DFT results

[Ru(C5H7O2)(OH)3(H2O)](aq), octahedral, triplet, ligand bound by 2 carbonyl O; ligand, in any protonation state: acetylacetonate | B3LYP-D4/C-PCM with no outer waters | shortest bond length from Ru to the ligand's carbonyl O: 1.991 Å | longest bond length from Ru to the ligand's carbonyl O: 2.044 Å | Ru–OH bond length: 1.944 Å | ruthenium–water bond length: 2.122 Å